Calculated properties

- Al2GaInO6 (space group R3, no. 146), R3-type order, 75% pairs of dissimilar atoms: DFT-PBEsol energy relative to the R3 order with 25% unlike pairs 15.43 meV/atom